| Crystal | Case | Theory | Remark | Result |
|---|---|---|---|---|
| clean Cu(110) | reaction Ru(tmm)(CO)3 → Ru(CO)3* + tmm* (Ru(tmm)(CO)3 = tricarbonyl(trimethylenemethane)ruthenium), 1.08 nm² supercell, gas pressure 10 Pa | transition-state theory on optB88-vdW//r2SCAN+rVV10 | r2SCAN+rVV10 missed its lab check on sticking probabilities; a higher saddle may lie on the way; crowded by its periodic images; the adsorbed molecule has a nearly broken bond | Arrhenius activation energy of the reaction from the adsorbed state (250 °C) 0.28 eV; log10 of the rate constant of the reaction from the adsorbed state in s⁻¹ (250 °C) 11.0; log10 of the forward rate per site in s⁻¹, ignoring the reverse reaction (250 °C) 4.2 |
| bare Ru(0001) | reaction [C2H3O2]* + Ru(acac)2(CO)2 → [C2H3O2]Ru(acac)2(CO)* + CO (Ru(acac)2(CO)2 = bis(acetylacetonato)dicarbonylruthenium) at a full inhibitor layer of acetic acid (bound by AcOH → C2H3O2* + ½ H2; 7.6 per nm²), less one molecule per cell,, 1.57 nm² cell | r2SCAN+rVV10 | not checked against measurements | reaction energy (from the separated reactants to the adsorbed products) 1.14 eV |